DFT results

Compound & Case & Theory & Remark & Result \\
\hline
AlN (aluminum nitride) & interstitial tungsten (W$_{\mathrm{i}}$), electrically neutral & r2SCAN meta-GGA & - & d_W–N (3 nearest N) 2.21 angstrom; W–N bond-stretching force constant (3 nearest N neighbours) 13.3 eV/Å²; d_W–Al (3 nearest Al) 2.30 angstrom; W–Al bond-stretching force constant (3 nearest Al neighbours) 15.6 eV/Å²; 4th to 6th shortest W–N interatomic distance 2.32 angstrom; W–N stretching force constant for the 4th to 6th nearest N atoms 5.9 eV/Å² \\
zinc-blende boron nitride & tungsten incorporated on the boron sublattice (W$_{\mathrm{B}}$), charge state q = 0, spin S = 1/2 & HSE06 hybrid DFT & from a small supercell, whose images affect the defect strongly & d_W–N (2 nearest N) 1.85 angstrom; distance from W to each of its 3rd to 4th closest N neighbors 1.93 angstrom \\